Computed values

| Crystal | Symmetry | Case | Method | Remark | Result |
|---|---|---|---|---|---|
| scandium trialuminide | Pm-3m, no. 221 | O–vacancy complex (O_i–Va_Sc) | DFT-r2SCAN | not checked against measurements | ΔEf relative to the most stable O site (Al-rich limit set by E_f = 0 for a native defect) 0.00 eV; ΔEf relative to the most stable O site (Sc-rich limit set by E_f = 0 for a native defect) 2.38 eV; relative formation energy of O (most stable site = 0) at chemical potentials midway between the two limits 1.08 eV |
| alpha-quartz silica | P3221, no. 154 | vacancy–H complex (Va_Si–H_i), in its lowest form at each charge | DFT-r2SCAN | the supercell may bias an open shell's anisotropy; depends on the cell's size; not checked against measurements | strain derivative of the formation energy in charge state 0 under tensile biaxial strain in the (001) plane -96 meV/%; strain derivative of the defect formation energy for uniaxial stress along [100] (tensile strain positive), charge state 0, minimum over defect orientations -97 meV/%; highest slope of formation energy vs. tensile strain among defect orientations, uniaxial stress along [100], charge 0 28 meV/% |
| gas-phase dissociation AsMe2(NEtMe) → AsMe2 + NEtMe | - | - | CCSD(T)//ωB97X-D3(BJ) | not checked against measurements | BDE(0 K) 2.48 eV |
| amorphous form of Ga2O3 | - | O atom (neighbours Ga at 1.85 Å (which has 4 O), Ga at 1.89 Å (5 O), Ga at 1.92 Å (5 O)), defect-free, quenched sample 6, 1 eV broadening, energy scale calibrated to ZnO's measured peak | r²SCAN with a full core hole | such values missed their lab check; a learned potential made the glass | O K-edge onset energy (σ = 0.25 Mb) 532.69 eV; normalized first moment of the O K-edge XAS spectrum over 528–548 eV 539.19 eV; O K-edge XAS peak position (1st of 4 peaks) 534.0 eV; O K-edge XAS peak position (peak 2 of 4) 537.2 eV; O K-edge absorption peak energy (3rd of 4 peaks) 540.1 eV; oxygen K-edge absorption peak energy (4th of 4 peaks) 546.0 eV |
| amorphous InGaO_x (In/Ga = 1/5) | - | O atom (bonded to 3 Ga; 3.05 Å from the defect) at an O vacancy holding one H (charge -1; as H on metal; the missing O was bonded to 3 Ga; nearest metals Ga at 1.8 Å, Ga at 1.8 Å, Ga at 2.0 Å, Ga at 3.3 Å and Ga at 3.6 Å) | DFT-r2SCAN | such values missed their lab check; a learned potential made the glass; metals trap two of the electrons, and in HSE06 such forms are almost never as stable as charge +1 | ¹⁷O QCC (C_Q) 6.76 MHz; asymmetry parameter η of the electric field gradient tensor 0.18 |
| H3PO4-promoted Si–N hydrolysis of the silicon nitride model cluster SiF3-NHSi(NH2)3 in water | - | 3 further explicit waters, etchant at 1 mol/L, associative path | r²SCAN-D4/SMD//B3LYP-D4 | this method missed its lab check; ωB97M-V's Si-N barriers are far below those from measured etch rates | activation free energy at 25 °C (largest rise from the reactants or any earlier minimum) 16.9 kJ mol⁻¹; log10 of the Eyring rate constant per bond (s⁻¹) at 25 °C and 1 M etchant 9.8 |
| 4H-silicon carbide | P63mc, no. 186 | Sc–O complex (Sc_Si–O_i), in its lowest form at each charge | DFT-r2SCAN | not checked against measurements | relaxation volume in charge state 0 18.8 Å³; strain derivative of the formation energy in charge state 0 under tensile biaxial strain in the (001) plane -685 meV/%; strain derivative of the defect formation energy for uniaxial stress along [100] (tensile strain positive), charge state 0, minimum over defect orientations -329 meV/%; highest slope of formation energy vs. tensile strain among defect orientations, uniaxial stress along [100], charge 0 -164 meV/% |
| gallium vacancy near the interface of SiO2 with the (1-100) surface of GaN | - | 3.4 Å into the GaN from interface 2, at a site bonded to 4 N | DFT-HSE06 | one site in one model; this method missed its lab check | 0/-1 trap level above the GaN valence band edge 1.52 eV; thermodynamic transition level (0/-1), energy below the conduction band edge of GaN 1.69 eV; defect level (0/-1) above EV of a-SiO2 2.79 eV; E_CBM(a-SiO2) − ε(0/-1) 4.68 eV; -1/-2 trap level above the GaN valence band edge 1.90 eV; thermodynamic transition level (-1/-2), energy below the conduction band edge of GaN 1.31 eV |